Calculated properties

compound, symmetry, system, functional, remark, result
bare Cu(111), -, "C atom (bonded to 4 C; one of 2 alike) of intact adsorbed 2,2,6,6-tetramethyl-3,5-heptanedione (enol), coverage 0.67 per nm²", PBEsol ΔSCF on r2SCAN+rVV10 geometries, not checked against measurements, "core-level C 1s binding-energy shift (relative to C bonded to 4 C in gaseous Hthd, a mean over 2 such atoms, after adding the adsorbate-free surface's work function) -0.58 eV"
"aqueous Si(GeH3)(OH)2-GeH3 + HF2⁻ reaction (Si–Ge cleavage, SiGe cluster model)", -, "1 additional explicit water molecule(s), etchant 1 mol/L, associative pathway", r2SCAN-D4/SMD//B3LYP-D4, this method missed its lab check; the change with temperature is unreliable; with so few waters the barrier may be far off; ωB97M-V's barriers for Ge and SiGe are far above those from measured etch rates, log10(k_Eyring/s⁻¹) per bond at 80 °C with 1 mol/L etchant 5.0
ZnF2(101), -, "reaction Zn(CH3)* + F* + Al(CH3)3(g) → Zn(CH3)2* + AlF(CH3)2(g) at a top Zn atom (originally bonded to 5 F), 1.32 nm² cell", rev-vdW-DF2//r2SCAN+rVV10, not checked against measurements; a state may be metastable, reaction energy of the ligand's uptake -0.13 eV
single H adatom on the Ir(100) surface, -, -, transition-state theory on PBEsol with r2SCAN+rVV10's prefactor, the same calculation in r2SCAN+rVV10 missed its lab check on barriers, "rate constant k_hop(25 °C) per path, easiest direction 7.3e+10 s⁻¹; rate constant k_hop(100 °C) per path, easiest direction 2.3e+11 s⁻¹; rate constant k_hop(250 °C) per path, easiest direction 8.6e+11 s⁻¹"
cubic ruthenium, Fm-3m, "uniaxial deformation normal to the (110) planes, Poisson effect suppressed", DFT (r2SCAN), "run without spin, though a magnetic state lies lower at the highest stress", energy relative to the unstrained structure at 1.2% tensile strain 3.5 meV/atom; energy relative to the unstrained structure at 3% tensile strain 21.6 meV/atom
α-quartz GeO2, P3121, "Y on Ge's site next to Y on Ge's site, charge -1, spin 1/2, about C1 symmetry, nucleus: O with 2 Ge at 1.73 to 1.80 Å, 2.53 Å from the atom with the most spin", hybrid DFT (HSE06), this charge is never the stable one, ¹⁷O A_iso 4.34 MHz; electron–nuclear dipolar coupling constant T for ¹⁷O (A∥ = A_iso + 2T) -8.84 MHz; ¹⁷O NQCC -7.40 MHz; asymmetry parameter η 0.57; N↑ − N↓ in the atom's Voronoi cell 0.044 electrons; p-orbital spin population in the atom's PAW sphere 0.041 electrons
the reaction Co(CO)3(NO)* → Co(CO)2(NO)* + CO* on Si-terminated CoSi2(111) precovered with 8.1 H per nm², -, 1.12 nm² cell, rev-vdW-DF2, "this method missed its lab check on clean surfaces' barriers; counts from the reactant's rearranged layer; the top may be too high, as its layer is in a higher form than the reactant's; any barrier to entering the layer is left out", E_TS relative to the gas-phase reactant 0.20 eV
reaction Hf(CpH)(NH2)Cl2* → Hf(CpH)(NH2)Cl* + Cl* on Hf/N-terminated HfN(100), -, -, harmonic transition-state theory on rev-vdW-DF2, this method missed its lab check on barriers, "log10 of the forward rate constant in s⁻¹ at 200 °C 9.9; log10 of the forward rate constant in s⁻¹ at 300 °C 10.4; log10 of the forward rate constant in s⁻¹ at 400 °C 10.8; log10 of the site-normalized backward rate constant in s⁻¹ at unit coverages, 300 °C 9.4"
amorphous indium gallium oxide with an atomic In:Ga ratio of 3:1, -, "H atom (of a hydroxyl; nearest O at 0.979 and 1.98 Å; its O has In at 2.16 Å (which has 5 O), In at 2.36 Å (7 O), In at 2.47 Å (6 O)) at interstitial H (charge +1; as a hydroxyl; nearest metals In at 2.7 Å, In at 2.7 Å, In at 2.8 Å, In at 2.9 Å and In at 3.0 Å)", DFT (r2SCAN), "such values missed their lab check, which had only other elements; a learned potential made the glass; includes a lasting rearrangement of the glass", ²H quadrupolar coupling constant (C_Q) 0.252 MHz; electric field gradient asymmetry parameter 0.05
"TiN(100) slab, initially bare, with I surface coverage of 1.4 atoms per square nanometre", -, "removal of one surface atom as TiI(g), 0.71 nm² slab cell", r2SCAN+rVV10, not checked against measurements; an upper bound, "removal energy at the easiest site found, with any ligands taken from the surface 8.00 eV"
"silver-doped Hf0.5Zr0.5O2 in the polar Pca2_1 phase, Ag on 6.25% of cation sites with compensating V_O on 4.69% of O sites", -, "no applied stress, random alloy modelled by one Hf15Zr15Ag2O61 SQS, single-domain, axis convention: 1 the longest axis, 3 parallel to P on the fluorite-referenced branch", DFT (r2SCAN), not checked against measurements, elastic tensor component C44 66 GPa; elastic tensor component C55 62 GPa; elastic tensor component C66 83 GPa
electron-induced fragmentation of a free SbCl2(NiPr2) molecule into SbCl2 + NiPr2⁺ + 2e⁻ with the ion in a rearranged structure, -, -, ωB97M-V//ωB97X-D3(BJ), not checked against measurements, thermodynamic energy threshold E_thr at 0 K 6.99 eV